Computed values

| Compound | Case | Method | Remark | Mean O 1s binding energy shift in the initial-state approximation, relative to the same atoms without the defect [eV] |
|---|---|---|---|---|
| a-InZnO (In:Zn = 2:1) | 11 O atoms (those within 4 Å of the defect) at interstitial H (charge -1; as H on metal; nearest metals In at 1.9 Å, In at 1.9 Å, In at 3.0 Å, In at 3.1 Å and In at 3.4 Å) | DFT-r2SCAN | not checked against measurements; a learned potential made the glass; the structure isn't a minimum in HSE06; usually not the lowest form at this charge; without the cell's charged background, about 0.2 eV higher per unit of positive charge | -0.19 |
| reduced-density amorphous InGaZnO4 (ρ = 5.24 g cm⁻³) | 8 O atoms (those within 4 Å of the defect) at an O vacancy holding one H (charge +1; as H on metal; the missing O was bonded to 2 Ga and 1 Zn; nearest metals Ga at 1.8 Å, Zn at 2.0 Å, Ga at 2.7 Å, Zn at 3.1 Å and Zn at 3.6 Å) | DFT-r2SCAN | not checked against measurements; a learned potential made the glass; without the cell's charged background, about 0.2 eV higher per unit of positive charge | 0.14 |
| amorphous phase of In-Ga-Zn-O with 2:1:1 cation stoichiometry | 12 non-hydroxyl O atoms (those within 4 Å of the defect) at interstitial H (charge +1; as a hydroxyl; nearest metals Ga at 2.3 Å, Zn at 2.5 Å, In at 2.7 Å, Ga at 2.7 Å and Zn at 2.8 Å) | DFT-r2SCAN | not checked against measurements; a learned potential made the glass; without the cell's charged background, about 0.2 eV higher per unit of positive charge | 0.16 |
| amorphous In-Ga-Zn oxide (In:Ga:Zn = 4:1:1) | 9 non-hydroxyl O atoms (those within 4 Å of the defect) at interstitial H (charge -1; as a hydroxyl; nearest metals Zn at 2.2 Å, In at 2.4 Å, In at 2.6 Å, Ga at 2.7 Å and Zn at 3.2 Å) | DFT-r2SCAN | not checked against measurements; a learned potential made the glass; the structure isn't a minimum in HSE06; metals trap two of the electrons, and in HSE06 such forms are almost never as stable as charge +1; includes a lasting rearrangement of the glass; without the cell's charged background, about 0.2 eV higher per unit of positive charge | 0.11 |
| amorphous phase of In-Ga-Zn-O with 4:2:3 cation stoichiometry | 13 O atoms (those within 4 Å of the defect) at an O vacancy (charge +2; the missing O was bonded to 1 Ga and 2 Zn; nearest metals Zn at 2.0 Å, Ga at 2.1 Å, Zn at 2.3 Å, In at 3.5 Å and Ga at 3.6 Å) | DFT-r2SCAN | not checked against measurements; a learned potential made the glass; without the cell's charged background, about 0.2 eV higher per unit of positive charge | 0.34 |
| amorphous phase of In-Ga-Zn-O with 5:1:6 cation stoichiometry | 10 non-hydroxyl O atoms (those within 4 Å of the defect) at interstitial H (charge -1; as a hydroxyl; nearest metals Zn at 2.4 Å, Zn at 2.5 Å, In at 2.6 Å, In at 2.6 Å and In at 3.1 Å) | DFT-r2SCAN | not checked against measurements; a learned potential made the glass; it may ionize in a larger cell; metals trap two of the electrons, and in HSE06 such forms are almost never as stable as charge +1; includes a lasting rearrangement of the glass; without the cell's charged background, about 0.2 eV higher per unit of positive charge | -0.14 |
| a-InZnO (In:Zn = 1:3) | 13 non-hydroxyl O atoms (those within 4 Å of the defect) at interstitial H (charge +1; as a hydroxyl; nearest metals Zn at 2.4 Å, Zn at 2.5 Å, Zn at 2.6 Å, In at 2.7 Å and Zn at 2.8 Å) | DFT-r2SCAN | not checked against measurements; a learned potential made the glass; includes a lasting rearrangement of the glass; without the cell's charged background, about 0.2 eV higher per unit of positive charge | 0.05 |
| amorphous phase of In-Ga-Zn-O with 1:3:2 cation stoichiometry | 13 O atoms (those within 4 Å of the defect) at an O vacancy holding two H (charge 0; as two H on metals; the missing O was bonded to 2 Ga and 1 Zn; nearest metals Ga at 1.9 Å, Ga at 2.0 Å, Zn at 2.2 Å, Ga at 3.1 Å and Ga at 3.2 Å) | DFT-r2SCAN | not checked against measurements; a learned potential made the glass | -0.14 |